[PBEsol] substitutional Al at the Σ5(310)[001] symmetric tilt grain boundary in fcc Cu, Al at one atom per 0.20 nm² of GB, loading along the GB normal at 0 K, no Poisson relaxation, 40-site bicrystal cell, narrowest dimension 3.6 Å, GB separation 12 Å, strain from clean bicrystal length L_0, σ > 0 in tension: normal stress (at 18% strain) = 19.3 GPa, normal stress (at 21% strain) = 20.2 GPa
[PBEsol] (101)[010] symmetric tilt grain boundary in C11b MoSi2, loaded normal to the GB at 0 K, lateral dimensions fixed, 30-site bicrystal, minimum width 3.2 Å, GB spacing 15 Å, 450 eV cutoff, strain relative to the clean bicrystal length, tension positive (remark: not fully relaxed): normal stress (at 16.5% strain) = 25.0 GPa, normal stress (at 18% strain) = 25.8 GPa
[r2SCAN] Zr substituting for Ni at the Σ5 (310)[001] symmetric tilt grain boundary in CsCl-type NiAl, Zr at one atom per 0.52 nm² of GB, loading along the GB normal at 0 K, no Poisson relaxation, 112-site bicrystal cell, narrowest dimension 5.7 Å, GB separation 13 Å, strain from clean bicrystal length L_0, σ > 0 in tension: normal stress (at 15.75% strain) = 18.4 GPa, normal stress (at 21% strain) = 13.3 GPa, normal stress (at 24% strain) = 14.3 GPa
[RPBE] a perfect crystal of bcc W, pulled normal to (112) at 0 K with the lateral lattice held and no shear, in its smallest cell, which allows no slip, tension positive: normal stress (at 33.75% strain) = 46.6 GPa, normal stress (at 34.5% strain) = 46.6 GPa, normal stress (at 36% strain) = 46.5 GPa, normal stress (at 39% strain) = 46.1 GPa, normal stress (at 42% strain) = 45.5 GPa